Formula  Space group  System  Theory  Remark  Result
antifluorite Na2Se  -  biaxially strained by -1% in the (110) plane  GGA-PBEsol  -  lowest optical phonon at the zone centre (negative if imaginary) 161.4 cm⁻¹; mean electronic relative permittivity 3.966; long-wavelength refractive index (mean over directions) 1.991
PbGaSnH  P3m1  -  GGA-PBE  doubtful  lowest optical phonon at the zone centre (negative if imaginary) -67.46 cm⁻¹
Ge5Si3  P3m1  -  GFN1-xTB (tight binding)  -  lowest optical phonon at the zone centre (negative if imaginary) 44.36 cm⁻¹
ordered CdS0.5Te0.5  P-4m2  biaxially strained by +1% in the (110) plane  LDA  -  lowest optical phonon at the zone centre (negative if imaginary) 35.90 cm⁻¹